[TASK] interstitial H near the interface of amorphous Al2O3 on amorphous Si3N4, 0.5 Å into the amorphous Al2O3 from interface 2, bonded to 1 O at charge +1, bonded to 2 Al at charge -1 (remark: one site in one model; shallow levels aren't counted; its depth differs with its charge): energetically favored charge state with the Fermi level at the top of the valence band of amorphous Si₃N₄ = 1 e, stable charge state with the Fermi level at the conduction band minimum of a-Si₃N₄ = -1 e
[TASK] N vacancy near the interface of SiO2 on Si3N4 (model 2), interface 2, depth 1.2 Å into a-Si₃N₄, 3 silicon neighbors (remark: one site in one model; shallow levels aren't counted; the defect moves or rebonds away from this site): energetically favored charge state with the Fermi level at the top of the valence band of amorphous Si₃N₄ = 1 e, stable charge state with the Fermi level at the conduction band minimum of a-Si₃N₄ = -1 e